Calculated properties

Crystal & Symmetry & Case & Theory & Result \\
\hline
Zr2NiAs & P21/m & (111) surface, no spin & r2SCAN+rVV10 & surface energy 1.8 J/m² \\
PaAs2 & P4/nmm & - & r2SCAN+rVV10, from the optical spectrum & plasma energy of the free electrons 3.84 eV \\
tetragonal SrCaO2 & P4/mmm & - & DFT (r2SCAN) & energy of formation -3.1 eV per atom \\
tetragonal CaLuMn4Si4 & P4/mmm & - & r2SCAN, with independent particles & film's extinction coefficient k at 365 nm 2.45; film's refractive index n at 365 nm 2.70 \\